Compound & Symmetry & System & Functional & Remark & Result \\
\hline
perite PbBiO$_2$Cl & - & (1 1 0) slab, 15.3 Å thick & HSEsol & - & ionization energy 6.04 eV \\
Zr2Sn3S7Se3 & P1 & Ti substituting for Zr (next to 6 S), 1 in 4 & PBEsol+DMFT & - & highest long-lived on-site d-electron moment in the paramagnetic (PM) phase 0.000 Bohr magnetons; largest instantaneous d-electron local moment 1.380 Bohr magnetons \\
Ga$_2$NP & Cm & (0 1 0) slab, 5.3 Å thick & LDA & - & electron affinity 4.61 eV \\
ordered W$_{0.5}$Mo$_{0.5}$STe & P2$_1$/m & - & HSE06+D3(BJ) & - & near-Fermi-level density of states (DOS, window half-width ≈ 0.4 eV) 0.204 states/eV per atom \\
Fe$_2$PdNi$_6$ & C2/m & (0 0 1) slab, 21.4 Å thick & HSE06 & - & total magnetic moment per atom 1.30 μ_B/atom \\
LaTiAlGe$_2$ & I$\bar{4}$m2 & - & mBEEF & - & near-Fermi-level density of states (DOS, window half-width ≈ 0.2 eV) 0.656 states/eV per atom \\
Pb$_2$CdS$_3$ & Immm & - & PBEsol & doubtful & conduction-band effective mass 0.19 m_0 \\
ordered Mg$_{0.25}$Cd$_{0.25}$Zn$_{0.5}$Te & Amm2 & Cu atom occupying a Zn lattice site, 1-in-8 replacement & r²SCAN+SOC & doubtful: it includes the strain energy of another functional's geometry & ΔE$_{sub}$ 1.39 eV \\
C-type yttrium sesquioxide & - & Pb atom occupying an Y lattice site (site 1 of 2), 1-in-16 replacement & r²SCAN+rVV10 & - & total spin magnetic moment of the cell 1 Bohr magnetons; maximum local spin moment 0.203 Bohr magnetons \\
CsRbBr2F2 & I4mm & (100) surface, 8.3 Å film & HSE06 & - & nearest-neighbor distance averaged over all atoms 2.502 Å; vertical distance between the film's topmost and bottommost nuclei 6.769 Å; shortest nearest-neighbor distance 2.334 Å \\
NaTaOCl4 & - & neutral Na vacancy in a sheet, 28-atom cell & SCAN & - & total spin magnetic moment of the cell 1 Bohr magnetons; maximum local spin moment 0.067 Bohr magnetons \\
Mn$_2$Zr$_3$S$_8$ & C2/m & - & PET-OMat-S (machine-learned potential) & - & bulk modulus B$_0$ 53 GPa \\
Y$_8$Ge$_5$S & I$\bar{4}$ & - & mBEEF & - & near-Fermi-level density of states (DOS, window half-width ≈ 0.4 eV) 0.667 states/eV per atom \\
Y$_6$AsSb$_5$ & C2/m & (0 1 0) slab, 12.8 Å thick & PBEsol & - & surface formation energy 1.12 J m-2 \\
RhPt$_2$Zn & R$\bar{3}$m & - & MACE-MPA-0 (machine-learned potential) & without LO-TO splitting & maximum zone-center phonon frequency (no LO-TO splitting) 216 1/cm \\
ordered Cd$_{0.5}$Zn$_{0.5}$O & Pna2$_1$ & - & HSE06 & - & V/N 13.9 A^3/atom \\